First-principles data

Li₂RhAl (F-43m), +2.4% uniaxial strain along [110]
functional: vdW-DF
electronic DOS in a window of about ±0.2 eV centered on the Fermi energy: 0.351 states/eV per atom
mean carrier speed at the Fermi energy: 7.355 10⁵ m/s
energy difference ΔE with respect to the unstrained lattice: 2.740 meV atom⁻¹
axial stress under uniaxial loading (tensile positive): 2.322 GPa

Pt₃Ni₃GeSi₂ (Pm)
functional: MACE-MPA-0 (machine-learned potential)
shear modulus (VRH average): 41.83 GPa
Young's modulus (Voigt–Reuss–Hill average): 116.4 GPa

ordered ZrS₁.₅Te₀.₅ (Pmn2₁), -3% biaxial strain in the (010) plane
functional: rev-vdW-DF2
energy difference ΔE with respect to the unstrained lattice: 21.23 meV atom⁻¹
mean in-plane stress (negative in compression): -4.612 GPa

tetragonal WSi₂, -0.5% biaxial strain in the (001) plane
functional: PBEsol
electronic DOS in a window of about ±0.2 eV centered on the Fermi energy: 0.086 states/eV per atom
energy difference ΔE with respect to the unstrained lattice: 1.098 meV atom⁻¹
mean in-plane stress (negative in compression): -2.678 GPa

WMo3Se8 (Pmm2), -1.2% biaxial strain in the (010) plane
functional: rev-vdW-DF2
energy difference ΔE with respect to the unstrained lattice: 4.312 meV atom⁻¹
mean in-plane stress (negative in compression): -2.690 GPa

InGa₃Al₂N₆ (P3m1), +2.25% biaxial strain in the (0001) plane
functional: PBE+D4
hole effective mass mh* harmonically averaged over directions: 0.704 m_e

Rb₂AgInF₆ (Fm-3m)
functional: rSCAN
atomic volume: 18 Å3/atom

ordered In₀.₅Sc₀.₅N (P3m1), P3m1 order with 38% unlike pairs
functional: LDA
formation energy per atom: -1.0 eV per atom

CuAlAsCl (R3m), -1.2% biaxial strain in the (0001) plane
functional: PBEsol+U
electron band mass: 0.21 m_e

Ni3In2PBr (R3m)
functional: PBEsol
electronic DOS in a window of about ±0.2 eV centered on the Fermi energy: 0.464 states/eV per atom
shear modulus (VRH average): 38.39 GPa
Young's modulus (Voigt–Reuss–Hill average): 100.2 GPa
elastic stiffness coefficient c11: 131.4 GPa
elastic stiffness coefficient c12: 59.39 GPa
elastic stiffness coefficient c13: 58.54 GPa

CrPt₂CoO₄ (P-1)
functional: PBEsol
total magnetic moment per atom: 0.0 μB per atom

antifluorite Na₂S, -0.8% biaxial strain in the (001) plane
functional: RPBE
energy difference ΔE with respect to the unstrained lattice: 0.576 meV atom⁻¹
mean in-plane stress (negative in compression): -0.460 GPa